Simulation summary

## tetragonal SrCrO2 (No. 123)
hybrid DFT (HSE06) results
theoretical bandgap energy: 1.97 eV

## ScNbFeB2 (Cmmm)
DFT (r2SCAN) results
theoretical bandgap energy: 0.00 eV

## Ag2SnTe3 (Cc)
hybrid DFT (HSE06) results
theoretical bandgap energy: 0.40 eV
measured: Ag2SnTe3 (phase not stated): band gap 0.08 eV (electrical)

## DyPo2 (Cmcm)
DFT (r2SCAN) results
remark: 4f levels left out
theoretical bandgap energy: 0.00 eV

## monoclinic CuNiO(PO4) (No. 12)
DFT (r2SCAN) results
theoretical bandgap energy: 0.27 eV

## orthorhombic ordered Hg0.8Cd0.2O (No. 40)
r2SCAN+rVV10 results
theoretical bandgap energy: 1.43 eV

## orthorhombic TiBe4Zn (No. 65)
DFT (r2SCAN) results
theoretical bandgap energy: 0.00 eV

## tetragonal CdBeTe2 (No. 122)
DFT (r2SCAN) results
theoretical bandgap energy: 2.32 eV

## hexagonal BaAgP (No. 194)
DD-RSH-CAM with spin-orbit coupling results
theoretical bandgap energy: 0.78 eV

## trigonal CsPbBiBr6 (No. 149)
hybrid DFT (HSE06) results
theoretical bandgap energy: 3.83 eV

## RbCoI4 (P-1)
r2SCAN+U+rVV10 results
theoretical bandgap energy: 0.48 eV

## β-Li3PS4
DFT (r2SCAN) results
theoretical bandgap energy: 2.79 eV

## orthorhombic CdGaAlS4 (No. 16)
HSEsol results
theoretical bandgap energy: 3.03 eV

## monoclinic AgCrF5 (No. 15)
DFT (r2SCAN) results
theoretical bandgap energy: 0.17 eV

## triclinic Li2VIO7 (No. 2)
r2SCAN+U results
theoretical bandgap energy: 2.95 eV

## orthorhombic SrSnCl4 (No. 26)
hybrid DFT (HSE06) results
theoretical bandgap energy: 3.92 eV